DFT results

- Al3 Co1 Ir2 Ti3 (space group P-62m): LDA ΔEf -0.80 eV atom⁻¹
- Ba3STe2 (space group P-3m1): HSE06 calculated electronic band gap 2.35 eV
- La4Ga2Pb3Ge3 (space group C2): PBEsol density of states within about 0.4 eV of the Fermi energy 0.493 states/eV per atom
- Pd2 Sc3 Si1 Zn3 (space group P-62m): PBEsol calculated density 6.367 g cm⁻³, average distance from each atom to its closest neighbor 2.631 Å, cell length a 7.068 Å, unit-cell edge length c 3.448 Å, mean Zn-site bond distance (CN = 4) 2.586 Å
- Nb1 S2 Se6 Sn3 (space group P3m1), in the NbMo3S2Se6 lattice: rVV10 (remark: without LO-TO splitting) top zone-centre optical mode 344 cm⁻¹
- BeZn3Te4 (space group I-42m), -1% biaxial strain in the (001) plane: r2SCAN static dielectric constant κ 9.9
- Al1 C4 Ta2 Ti1 (space group P2/m): r2SCAN ΔEf -0.60 eV atom⁻¹
- Bi4 Cd1 Ga4 S1 (space group R3m): LDA (remark: doubtful: it includes the strain energy of another functional's geometry) ΔEf -0.06 eV atom⁻¹